DFT results

Crystal & Symmetry & System & Theory & Result \\
\hline
ordered W0.5Mo0.5O3 & P4/mmm, #123 & - & BLYP & DOS near E_F (about ±0.2 eV) 0.152 states/eV per atom \\
Sn3AuPd5 & P63/mcm, #193 & at 5 GPa & HSE & V/N 16.5 Å^3/atom \\